Computed values

Within r2SCAN, a Ga atom (bonded to 4 O; 3.94 Å from the defect) at interstitial H (charge +1; as a hydroxyl; nearest metals Ga at 2.2 Å, Ga at 2.4 Å, Ga at 2.7 Å, Ga at 2.7 Å and Ga at 2.8 Å) in a-In-Ga-O (cation ratio In:Ga = 1:2) (remark: such values missed their lab check; a learned potential made the glass; includes a lasting rearrangement of the glass) is found to have a C_Q(⁷¹Ga) of 21.4 MHz and an EFG asymmetry parameter η of 0.43.
Within LAK on r2SCAN geometries, a Ga atom (bonded to 4 O; 3.55 Å from the defect) at an O vacancy (charge +2; the missing O was bonded to 3 Ga; nearest metals Ga at 2.1 Å, Ga at 2.4 Å, Ga at 3.0 Å, Ga at 3.1 Å and Ga at 3.6 Å) in amorphous In-Ga oxide (In:Ga = 1:5) (remark: such values missed their lab check; a learned potential made the glass; includes a lasting rearrangement of the glass) is found to have a C_Q(⁷¹Ga) of 28.2 MHz.
Within r2SCAN, a Ga atom (bonded to 5 O; 3.35 Å from the defect) at an O vacancy (charge +2; the missing O was bonded to 4 In; nearest metals In at 2.1 Å, In at 2.2 Å, In at 2.4 Å, In at 2.7 Å and In at 3.2 Å) in a-In-Ga-O (cation ratio In:Ga = 2:1) (remark: such values missed their lab check; a learned potential made the glass) is found to have a C_Q(⁷¹Ga) of -25.7 MHz and an EFG asymmetry parameter η of 0.48.
A Ga atom (bonded to 4 O; to 5 O without the defect; 2.50 Å from the defect) at interstitial H (charge -1; as a hydroxyl; nearest metals Ga at 2.3 Å, Ga at 2.3 Å, Ga at 2.4 Å, Ga at 2.5 Å and Ga at 2.9 Å) in Ga2O3 in the amorphous phase was studied in LAK on r2SCAN geometries (remark: such values missed their lab check; a learned potential made the glass; metals trap two of the electrons; includes a lasting rearrangement of the glass), where its C_Q(⁷¹Ga) equals 16.6 MHz.